We ran r2SCAN on EuCu(SeO3)2 [C2/c] and found that its ΔHf is -1.5 eV per atom.

When Sr2V2O4(SeO3)3 [P21/c, No. 14] is calculated with r2SCAN, the ΔHf is -2.0 eV per atom.

We ran r²SCAN+rVV10 on C16H21NO2 [P21] and found that its ΔHf is -0.2 eV per atom.

We ran r2SCAN on the zirconium bismuth antimonide Zr2BiSb2 [P4/mbm, No. 127] and found that its ΔHf is -0.6 eV per atom.

We ran r2SCAN on the Sc-Ru-Pt compound Sc6RuPt5 [Cmmm, No. 65] and found that its ΔHf is -1.2 eV per atom.

When Cs6Au3I2Br [C2/m, No. 12] is calculated with r²SCAN+rVV10, the ΔHf is -1.0 eV per atom.

We ran r²SCAN+rVV10 on Y4SnSe2S [Imma, No. 74] and found that its ΔHf is -1.8 eV per atom.

When Ti6NbZn [P4/mmm] is calculated with r2SCAN, the ΔHf is 0.0 eV per atom.